Computed values

MgLa2Ni2 [P4/mbm], +1% biaxial strain in the (001) plane | PET-OMAD-S (machine-learned potential) | average volume per atom 22 A^3/atom